{"formula": "Ru2Ti", "sg": "No. 65", "xc": "PET-OMat-S (machine-learned potential)", "volume [Å³ per atom]": 14.5}
{"formula": "AsNiSc", "sg": "No. 216", "case": "-1.5% equibiaxial strain in (001)", "xc": "AM05", "volume [Å³ per atom]": 15.7}